Calculated properties

Calculations on Ni3Mn(PO4)4 (space group Pm) with r²SCAN+U yield a minimum phosphorus–oxygen bond distance d<sub>min</sub> of 1.50 Å, a minimum manganese–oxygen bond distance d<sub>min</sub> of 1.86 Å and a minimum nickel–oxygen bond distance d<sub>min</sub> of 1.88 Å.
With r²SCAN shifted to the HSE06 gap, we obtain for Br<sub>2</sub>FLa<sub>2</sub>N (space group Ibam) a direct absorption edge (α = 1 μm⁻¹) of 4.60 eV, a computed optical absorption onset relative to E<sub>g</sub> of 0.84 eV, a direct absorption edge (α = 10 μm⁻¹) of 4.86 eV, a direct absorption coefficient at 589 nm of 0.00 per μm and an ideal solar cell efficiency η (thickness L = 0.5 μm, direct absorption) of 0.0 %.